Simulation summary

AgPbTe2 [#166] | GGA-PBE | volume: 30 Å³/atom